{"compound": "α-Al2O3", "space_group": "R-3c", "system": "Re on Al's site, charge -1, spin 1/2, about C1 symmetry, nucleus: Al with 6 O at 1.85 to 2.00 Å, 3.55 Å from the atom with the most spin", "method": "HSE06 hybrid DFT", "²⁷Al nuclear quadrupole coupling constant (NQCC) [MHz]": -5.40, "EFG asymmetry (V_xx − V_yy)/V_zz": 0.32, "spin-up minus spin-down electron count in the atom's Voronoi cell [electrons]": 0.004, "PAW-sphere s spin population of the atom [electrons]": 0.002, "N_p↑ − N_p↓ in the atom's PAW sphere [electrons]": 0.002, "integrated d spin density inside the atomic PAW sphere [electrons]": 0.001}
{"compound": "wurtzite aluminium nitride", "space_group": "P6_3mc, #186", "system": "Ti_{Al}–O_{N} complex, charge +1, spin 1/2, about Cs symmetry, nucleus: Al with 4 N at 1.88 to 1.89 Å, 3.23 Å from the atom with the most spin", "method": "DD-PBE0 on HSE06 geometries", "²⁷Al nuclear quadrupole coupling constant (NQCC) [MHz]": -1.49, "spin-up minus spin-down electron count in the atom's Voronoi cell [electrons]": 0.008}
{"compound": "tetragonal rutile tin(IV) oxide", "system": "Al_{Sn}–Al_{Sn} complex, charge 0, spin 1, about C1 symmetry, nucleus: Al with 6 O at 1.84 to 2.12 Å, part of the defect, 2.12 Å from the atom with the most spin", "method": "r2SCAN on HSE06 geometries", "remark": "the sign means little, as η is near 1", "²⁷Al nuclear quadrupole coupling constant (NQCC) [MHz]": 3.79}
{"compound": "sinoite (disilicon dinitride oxide)", "system": "Al_{Si}–Al_{Si} complex, charge +1, spin 3/2, about C1 symmetry, nucleus: Al with 1 O at 1.68 Å and 3 N at 1.80 to 1.90 Å, part of the defect, 1.86 Å from the atom with the most spin", "method": "PBEsol on HSE06 geometries", "remark": "not a gapped ground state in this method; the sign means little, as η is near 1", "²⁷Al nuclear quadrupole coupling constant (NQCC) [MHz]": -8.86}
{"compound": "monoclinic zirconium(IV) oxide", "system": "Cl_{O}–Al_{Zr} complex, charge +1, spin 1/2, on the O site with 3 Zr at a mean 2.09 Å, about C1 symmetry, nucleus: Al with 5 O at 1.81 to 2.04 Å and 1 Cl at 2.31 Å, part of the defect, 3.16 Å from the atom with the most spin", "method": "r2SCAN on HSE06 geometries", "remark": "this charge is never the stable one", "²⁷Al nuclear quadrupole coupling constant (NQCC) [MHz]": -4.01, "spin-up minus spin-down electron count in the atom's Voronoi cell [electrons]": -0.001}
{"compound": "ZrSiO4", "space_group": "I41/amd", "system": "Al on Si's site next to F on O's site, charge -1, spin 1/2, about Cs symmetry, nucleus: Al with 3 O at 1.70 to 1.71 Å and 1 F at 1.74 Å, part of the defect, 3.86 Å from the atom with the most spin", "method": "DD-PBE0 on HSE06 geometries", "remark": "the sign means little, as η is near 1", "²⁷Al nuclear quadrupole coupling constant (NQCC) [MHz]": 14.8}
{"compound": "wurtzite GaN", "space_group": "P63mc", "system": "Al on Ga's site next to B on Ga's site, charge +1, spin 1/2, about Cs symmetry, nucleus: Al with 4 N at 1.88 to 1.89 Å, part of the defect, 1.89 Å from the atom with the most spin", "method": "HSE06 hybrid DFT", "²⁷Al nuclear quadrupole coupling constant (NQCC) [MHz]": 4.21, "EFG asymmetry (V_xx − V_yy)/V_zz": 0.10, "spin-up minus spin-down electron count in the atom's Voronoi cell [electrons]": -0.001, "PAW-sphere s spin population of the atom [electrons]": -0.003, "N_p↑ − N_p↓ in the atom's PAW sphere [electrons]": -0.005, "integrated d spin density inside the atomic PAW sphere [electrons]": 0.004}